Calculated properties

When bis(tert-butylimido)bis(dimethylamido)molybdenum adsorbed on a full inhibitor layer of trimethoxy(propyl)silane (bound by Si(nPr)(OMe)3 → SiC5H13O2* + CH3O*; 1.7 per nm²), less one molecule per cell, on clean TiN(100) surface (lateral cell area: 1.78 nm²) is calculated with r2SCAN+rVV10, the shortest distance from the molecule's N to the surface's Ti is 1.92 Å, the height of the precursor's Mo above the undisturbed layer's top heavy atom is -2.0 Å and the net Bader charge of the adsorbed molecule is -1.13 e.
We ran r2SCAN+rVV10 on tetrakis(dimethylamido)hafnium adsorbed on bare C54-TiSi2(001) slab (lateral cell area: 1.57 nm²) (remark: the slab has a lower form) and found that its shortest distance from the molecule's N to the surface's Ti is 2.12 Å, its shortest distance from the molecule's Hf to the surface's Si is 2.86 Å, its elongation of the molecule's most stretched Hf-N bond on adsorption is 15 % and its net Bader charge of the adsorbed molecule is -0.24 e.